Calculated properties

When a full inhibitor layer of (tert-butyl)(dimethylamino)dimethylsilane (bound by SiMe2(tBu)(NMe2) → SiC8H20N* + ½ H2) on clean Ru(0001) (1.57 nm² slab cell, inhibitor loading 1.9 molecules/nm²) is calculated with r²SCAN+rVV10, the maximum opening diameter after the weakest-bound molecule is lost is 6.9 angstrom, the projected vdW area of the molecules per unit surface area, overlaps counted once is 0.89, the widest opening diameter is 1.7 angstrom and the average adsorbate height above the surface (to the top atom of each molecule) is 6.8 angstrom. When a full inhibitor layer of (dimethylamino)dimethyl(3,3,3-trifluoropropyl)silane (bound by SiMe2(C2H4CF3)(NMe2) → SiC6H13NF3* + CH3*) on bare W(110) (1.48 nm² cell, 1.3 molecules per nm²) is calculated with r²SCAN+rVV10 (remark: this form may be reached only by further steps), the maximum opening diameter after the weakest-bound molecule is lost is 6.1 angstrom, the projected vdW area of the molecules per unit surface area, overlaps counted once is 0.82, the widest opening diameter is 2.2 angstrom and the average adsorbate height above the surface (to the top atom of each molecule) is 6.5 angstrom. When a full inhibitor layer of (dimethylamino)trimethylsilane (bound by SiMe3(NMe2) → SiC5H14N* + ½ H2) on bare W2N(001) with the tetragonal β-Mo2N structure (1.46 nm² slab cell, inhibitor loading 2.0 molecules/nm²) is calculated with r²SCAN+rVV10 (remark: the slab has a lower form), the maximum opening diameter after the weakest-bound molecule is lost is 4.8 angstrom, the projected vdW area of the molecules per unit surface area, overlaps counted once is 0.82, the widest opening diameter is 3.2 angstrom and the average adsorbate height above the surface (to the top atom of each molecule) is 5.2 angstrom. We ran r²SCAN+rVV10 on a full inhibitor layer of butylphosphonic acid (bound by BuPO3H2 → PC4H10O3* + ½ H2) on bare cubic TaN(100), distorted (1.54 nm² cell, 5.2 molecules per nm²) (remark: its electronic state is in doubt; r2SCAN+rVV10's magnetism here may be an artefact) and found that its maximum opening diameter after the weakest-bound molecule is lost is 1.0 angstrom, its projected vdW area of the molecules per unit surface area, overlaps counted once is 1, its widest opening diameter is 0.0 angstrom and its average adsorbate height above the surface (to the top atom of each molecule) is 8.1 angstrom. When a full inhibitor layer of (dimethylamino)trimethylsilane (bound by SiMe3(NMe2) → SiC5H14N* + ½ H2) on clean Ir(111) (1.59 nm² slab cell, inhibitor loading 1.9 molecules/nm²) is calculated with r²SCAN+rVV10, the maximum opening diameter after the weakest-bound molecule is lost is 7.8 angstrom, the projected vdW area of the molecules per unit surface area, overlaps counted once is 0.81, the widest opening diameter is 1.9 angstrom and the average adsorbate height above the surface (to the top atom of each molecule) is 5.5 angstrom. We ran r²SCAN+rVV10 on a full inhibitor layer of benzoic acid (bound by PhCOOH → C7H5O2* + ½ H2) on bare TiN(100) surface (1.78 nm² slab cell, inhibitor loading 5.6 molecules/nm²) (remark: its electronic state is in doubt) and found that its maximum opening diameter after the weakest-bound molecule is lost is 0.8 angstrom, its projected vdW area of the molecules per unit surface area, overlaps counted once is 0.98, its widest opening diameter is 0.6 angstrom and its average adsorbate height above the surface (to the top atom of each molecule) is 7.9 angstrom. We ran r²SCAN+rVV10 on a full inhibitor layer of butanethiol (bound by BuSH → C4H9S* + ½ H2) on bare NiAl(110) (0.92 nm² cell, 6.5 molecules per nm²) and found that its maximum opening diameter after the weakest-bound molecule is lost is 1.6 angstrom, its projected vdW area of the molecules per unit surface area, overlaps counted once is 1, its widest opening diameter is 0.0 angstrom and its average adsorbate height above the surface (to the top atom of each molecule) is 7.5 angstrom.